First-principles data

According to ωB97M-V/C-PCM//B3LYP-D4, the aqueous cleavage of the In-O bond of In(OH)2(H2O)-OSn(OH)3 (a cluster model of an oxide of In, Ga, Zn or Sn, such as IGZO or ITO) by OH⁻ (reactants plus 3 explicit H2O, etchant conc. 1 M, hydrolysis route) (remark: this method missed its lab check; the change with temperature is unreliable; the metal has fewer neighbors than in many solids, so may react far more easily than its film; the metal may hold too few waters; ωB97M-V's barriers on metals are below measured ones; forms with a further bridge, which can be much lower, were left out) has a log10 of the Eyring rate per bond in s⁻¹ (80 °C, 1 mol/L of etchant) of 5.9. According to r2SCAN with HSE06 band edges + a polaron self-interaction correction, interstitial Al in HfZrO4 (P21) (an ordered alloy) (remark: a lower state may be missing; a charge may not be stable; such peaks were too low in GaN) has an emission peak if radiative (hole capture at charge +2) of 3.37 eV. According to LDA + Landauer transport, Co at the symmetric (11-21)[1-100] tilt GB in Ru (hcp) (replacing Ru, 4.77 solute atoms per nm²) (remark: the same calculation in r2SCAN missed its lab check on pure metals' clean boundaries; what a magnetic solute adds depends strongly on the functional; the functionals differ on the solute's moment; may not be converged; its magnetic state is unsure) has a specific resistance of one spin channel alone (spin up) of 0.861 fΩ m² and a specific resistance of one spin channel alone (spin down) of 0.861 fΩ m². At the PBE0-D3(BJ) on r2SCAN+rVV10 geometries level, the reaction B-N + NH3 → B-NH2 + H-N of one molecule with one B-N bond in amorphous SiBCN with 8 at.% H (Si28B24N54C8H10 model) (attack on B bonded to 2 N and 1 C at one representative 1.44 Å bond, displacing N bonded to 2 B and 1 Si at 98° and 129° to the breaking bond) (remark: barely checked against measurements; the glass is a bond-switching model; this glass's gap and easiest reactions may be those of defects; probably about 0.2 eV too low, to judge by coupled cluster on molecules; the attacked bond doesn't fully break) shows a transition-state energy (relative to the free gas and the empty glass) of 0.72 eV and an activation barrier (from the molecule's lowest state beside the bond) of 1.26 eV. According to PBE0-D3(BJ), gaseous In(dmp)3 (dmp: 3-dimethylaminopropyl) has a dipole moment of 0.69 D, a HOMO energy of -5.53 eV, a calculated HOMO-LUMO gap of 5.28 eV, a zero-point energy of 1319.8 kJ/mol, a standard entropy at 298 K of 691 J/(mol K) and a harmonic wavenumber of the strongest infrared band of 2975 cm-1. According to HSE06 + Boltzmann transport with a constant relaxation time, La2Ni2In (No. 55) (at the r2SCAN equilibrium geometry, lattice constants ordered c < a < b) (remark: the same calculation in r2SCAN missed its lab check on Hall coefficients for a constant mean free path; so anisotropic that a polycrystal's value can lie far from the mean) has an ordinary weak-field Hall coefficient at 295 K (negative if electron-like) (field along a) of 0.853 ×10⁻¹⁰ m³/C, an ordinary weak-field Hall coefficient at 295 K (negative if electron-like) (field along b) of -1.89 ×10⁻¹⁰ m³/C, an ordinary weak-field Hall coefficient at 295 K (negative if electron-like) (field along c) of -7.29 ×10⁻¹⁰ m³/C and an ordinary weak-field Hall coefficient at 295 K (negative if electron-like) (averaged over directions) of -2.78 ×10⁻¹⁰ m³/C. According to r2SCAN+rVV10, GaN(0001) after 7.6 HCl per nm² adsorb on a surface having three Ga–OH and one Ga–H2O per four top-layer Ga atoms (1.05 nm² supercell) (remark: a rebuilt layer, which a real surface needn't reach; the polar slab has an unscreened field; the starting surface has a lower form) has a mean Bader charge before the modification (surface Ga bonded to 1 Cl of the added atoms) of 1.74 e, a mean Bader charge after the modification (surface Ga bonded to 1 Cl of the added atoms) of 1.67 e, a mean length of the intact back bonds to N before the modification (surface Ga bonded to 1 Cl of the added atoms) of 1.941 Å and a mean length of the intact back bonds to N after the modification (surface Ga bonded to 1 Cl of the added atoms) of 1.938 Å. According to DFT-HSE06, interstitial H near the interface of amorphous Al2O3 on β-Ga2O3(-201) (5.3 Å from interface 1 in a-Al2O3, bonded to 1 O for q = +1 and to 2 Al for q = -1) (remark: one site in one model; this method missed its lab check) has an effective correlation energy U (charge 0) of -4.17 eV.